[r²SCAN] Ba1 S2 in C2/c, No. 15: ΔH_f = -1.67 eV per atom
[HSE06 with spin-orbit coupling where it matters, averaged at 300 K, over all directions] arsenopyrite-type RuSbTe in P21/c, No. 14: HSE06 mean hole effective mass m_h* = 0.65 m_e
[HSE06, as a correction to r2SCAN+rVV10] Al4 Ga1 Sb5 in Imm2, No. 44, (010) facet: ionization energy (HSE06) = 5.08 eV, HSE06 electron affinity of the most stable surface = 3.49 eV
[r2SCAN+U] CuV2O6 in P-1: ΔH_f = -2.00 eV per atom
[r2SCAN+rVV10] Ir1 Mg1 Ni1 in Imma, No. 74, (101) facet: surface energy = 2.04 J/m^2
[RPBE] Ni2 Si1 Sr1 in Pmmn, No. 59, (100) facet (remark: on (100), next to Ni, Si and Sr, at a higher saddle than the lowest, with the bond at 1.43 Å): transition-state energy E_TS for dissociative adsorption of N2 with the RPBE functional = 1.49 eV
[HSE] Ag1 Ga1 Mg2 Te4 in I-42m, No. 121: calculated E_g^dir = 2.13 eV, calculated band gap including spin-orbit coupling = 1.90 eV
[r2SCAN+rVV10] Al1 Te8 Ti4 in F-43m, No. 216: maximum magnetic moment on an individual atom = 0.77 μ_B, saturation magnetic polarisation J_s = 0.00 T
[r²SCAN] O16 Os1 Zn15 in P1, No. 1: volume per atom = 12.0 A^3/atom
[r²SCAN] In3AsSe6 in P-1: magnetic moment per atom = 0.00 μ_B/atom
[r²SCAN] Rh2 Si2 Sr1 in I4/mmm, No. 139: equilibrium crystal shape (ECS) elongation = 1, flatness of the Wulff polyhedron = 1.44, largest {hkl} Wulff area fraction = 38 %, weighted surface energy of the Wulff shape = 1.35 J/m^2, formation energy of a 5-nanometer particle = -0.789 eV per atom, particle sphericity from the Wulff construction = 0.94
[r²SCAN] Co2 Fe7 Lu3 in R-3m, No. 166, (10-11) facet: vacuum work function = 3.28 eV
[RPBE] Ni8 Si2 Zn1 in C2/m, No. 12, (51-1) facet: DFT-RPBE adsorption energy E_ads of N = -0.15 eV
[a fit to the RPA's screening (on r2SCAN's bands)] Al2 Mg2 S5 in P-3m1, No. 164: range-separation parameter = 1.25 Å⁻¹
[HSE06, as a correction to r2SCAN+rVV10] chalcopyrite CuGaSe2, (110) facet: HSE06 E_vac − E_VBM at the most stable surface = 5.63 eV, HSE06 electron affinity = 4.09 eV [observed: CuGaSe2 (I-42d): electron affinity = 4 eV]
[r2SCAN+rVV10] ilmenite-type ZnTiO3: compression modulus = 200 GPa